DFT results

1. amorphous oxide with a metal composition of In:Ga:Zn = 3:2:1, O atom (bonded to 3 In and 1 Ga at 2.07 to 2.27 Å), no defects, quench #7: r²SCAN with semicore states (remark: such values missed their lab check; a learned potential made the glass) NQCC C_Q for ¹⁷O 2.70 MHz
2. Ti2AlC (P63/mmc), interstitial Cd (Cd_{i}) diffusion: RPBE on r²SCAN geometries (remark: not checked against measurements) migration barrier within the (001) plane 0.24 eV, transition-state solution energy of Cd, highest saddle, vs. elemental bulk Cd 1.87 eV